Simulation summary

r2SCAN run on Au4CuGa3La2 (P-4m2, tetragonal), point defect Co(Au) (site 2 of 3), 1-in-16 replacement (remark: doubtful: it includes the strain energy of another functional's geometry) finished: substitution energy E_sub = 1.03 eV
HSE06 run on Cl6InNa3 (R-3, rhombohedral), point defect Br(Cl), 1-in-18 replacement finished: substitution energy E_sub = 0.36 eV
LDA run on full-Heusler Co2GaMn, point defect W(Mn), 1-in-8 replacement (remark: doubtful: it includes the strain energy of another functional's geometry) finished: substitution energy E_sub = 0.11 eV
PBEsol run on alpha-V2O5 (Pmmn), Sb substituting for V, 1 in 8 (remark: doubtful) finished: substitution energy E_sub = 4.68 eV
PET-OMat-S (machine-learned potential) run on InSiTe3, Ga substituting for In in a sheet, 1 in 6 finished: substitution energy E_sub = 0.41 eV
SCAN+rVV10 run on Ba2CuNPd (P4/mmm, tetragonal), point defect C(N), 1-in-6 replacement (remark: doubtful: it includes the strain energy of another functional's geometry) finished: substitution energy E_sub = 2.40 eV
BEEF-vdW run on BiMg2O6V (Cmcm, orthorhombic), point defect Se(O) (4-fold site), 1-in-24 replacement (remark: doubtful: it includes the strain energy of another functional's geometry) finished: substitution energy E_sub = 4.01 eV
PBEsol run on langasite-type Ba3Ga3NbO14Si2, point defect Al(Si), 1-in-4 replacement finished: substitution energy E_sub = 2.99 eV
MACE-MPA-0 (machine-learned potential) run on CLa2MgMn (P4/mmm, tetragonal), point defect Ge(C), 1-in-6 replacement finished: substitution energy E_sub = 0.68 eV
PET-OMAD-S (machine-learned potential) run on Ag6InSb (P-6m2, hexagonal), point defect Cu(Ag) (site 1 of 2), 1-in-18 replacement finished: substitution energy E_sub = 0.27 eV
PBEsol run on Ag4Mg6Y (P-6m2, hexagonal), point defect In(Mg) (13-fold site), 1-in-18 replacement finished: substitution energy E_sub = -0.03 eV
HSE06 run on Ba2HfOS3 (Immm, orthorhombic), point defect As(S) (next to 1 Hf), 1-in-15 replacement (remark: doubtful: it includes the strain energy of another functional's geometry) finished: substitution energy E_sub = 2.96 eV
SevenNet-0 (machine-learned potential) run on ordered Si0.5Ge0.5 (Cm, monoclinic), point defect P(Si) (next to 3 Ge and 1 Si), 1-in-18 replacement finished: substitution energy E_sub = -0.03 eV
r²SCAN+SOC run on Co4Hf2ScSi4 (C2/m, monoclinic), point defect Nb(Hf), 1-in-6 replacement (remark: doubtful: it includes the strain energy of another functional's geometry) finished: substitution energy E_sub = 0.49 eV
r2SCAN run on In3La2MgZn4 (C222, orthorhombic), point defect Ge(In) (4-fold site), 1-in-9 replacement finished: substitution energy E_sub = 0.13 eV
PBEsol run on ordered In0.6Ga0.4As0.8Sb0.2 (R3m, rhombohedral), point defect Ge(Ga) (site 2 of 2), 1-in-8 replacement finished: substitution energy E_sub = 1.05 eV
MACE-MPA-0 (machine-learned potential) run on Mg2Cd2SeTe3 (R3m), V substituting for Cd (next to 4 Te), 1 in 8 finished: substitution energy E_sub = 1.50 eV
optB88-vdW run on In3Ni2 (P-3m1, trigonal), point defect Ir(In) (6-fold site), 1-in-18 replacement (remark: doubtful: it includes the strain energy of another functional's geometry) finished: substitution energy E_sub = 1.17 eV
r²SCAN+D3(BJ) run on 6R-tantalum(IV) sulfide (R3m, rhombohedral), point defect N(S) (site 1 of 4), 1-in-16 replacement (remark: doubtful: the cells may differ in a second way, such as a distortion that only some of them made, so their differences needn't come from the stated change) finished: substitution energy E_sub = 0.51 eV
r2SCAN run on Hf2Ta2CN3 (P-3m1), Mo substituting for Ta, 1 in 8 finished: substitution energy E_sub = 1.43 eV
PET-OMat-S (machine-learned potential) run on AuNaTe (P6_3/mmc, hexagonal), point defect Pb(Au), 1-in-8 replacement finished: substitution energy E_sub = 0.62 eV
HSE06 run on ordered In0.375Ga0.625P0.875As0.125 (Pmm2, orthorhombic), point defect Zn(Ga) (site 4 of 5), 1-in-10 replacement (remark: doubtful: it includes the strain energy of another functional's geometry) finished: substitution energy E_sub = 1.09 eV
r²SCAN+D3(BJ) run on ZrTaSn2S8 (P2/m), Sb substituting for Sn (site 2 of 2), 1 in 4 finished: substitution energy E_sub = 1.25 eV
rMS-RPBEl run on TaSe3 (tantalum triselenide) (P2_1/m, monoclinic), point defect Au(Ta) (site 1 of 2), 1-in-12 replacement (remark: doubtful: it includes the strain energy of another functional's geometry) finished: substitution energy E_sub = 4.45 eV
PBEsol run on CsCl-type RuSi (Pm-3m), Cu substituting for Si, 1 in 16 (remark: doubtful) finished: substitution energy E_sub = 1.24 eV
PBEsol run on Al2Co3Hf (P-3m1, trigonal), point defect Zn(Co) (next to 4 Al and 4 Hf), 1-in-18 replacement finished: substitution energy E_sub = 1.04 eV
HSE06 run on ilmenite-type magnesium metagermanate (R-3, rhombohedral), point defect W(Ge), 1-in-8 replacement (remark: doubtful: it includes the strain energy of another functional's geometry) finished: substitution energy E_sub = 1.30 eV
r2SCAN run on Sn2Zn (Fm-3m, cubic), point defect Li(Zn), 1-in-8 replacement (remark: doubtful) finished: substitution energy E_sub = -0.80 eV
PBEsol run on GaAl4P2As3 (Cm), Ge substituting for Al (site 3 of 4), 1 in 12 finished: substitution energy E_sub = 1.77 eV
r²SCAN+rVV10 run on alpha-lead(IV) oxide, point defect Ga(Pb), 1-in-8 replacement finished: substitution energy E_sub = -0.58 eV
PBEsol run on Li2O (lithia) (Fm-3m, cubic), point defect Zr(Li), 1-in-32 replacement finished: substitution energy E_sub = 5.82 eV
MS-B86bl run on BaHfO8P2 (C2/m, monoclinic), point defect As(P), 1-in-6 replacement (remark: doubtful: it includes the strain energy of another functional's geometry) finished: substitution energy E_sub = 4.13 eV